DFT results

We ran HISS on a Si dangling bond back-bonded to three Si atoms near the SiO2/Si(001) interface (0.7 Å into the Si from interface 2, total charge +1, reaction: Si-H → bare Si + H in a nearby bond) (remark: one path at one site in one model; the products have a lower arrangement; the same calculation in HSE06 missed its lab check) and found that its reverse barrier is 0.47 eV.
We ran HSE06-D3(BJ)//r²SCAN+rVV10 on the reaction SiH(NMe2)3 → SiH(NMe2)2* + NMe2* (dissociative adsorption) on bare α-quartz SiO2(0001), closed by siloxane bridges (1.44 nm² cell) (remark: r2SCAN+rVV10 missed its lab check on barriers; another bond may react more easily; may be largely strain) and found that its reverse barrier is 0.15 eV.